Formula, Space group, Functional, Heat of formation [eV/atom]
orthorhombic Pd5MnSc2, Pbam, r2SCAN, -0.84